Computed values

At the r2SCAN level, magnesium niobium oxide (Mg2Nb2O7) (C2/m) shows an average electron effective mass of 2.01 m₀.
According to HSE06+D3(BJ), a sheet of Ag2TeCl6 (R-3) (2 monolayers) has an average electron effective mass of 0.95 m₀.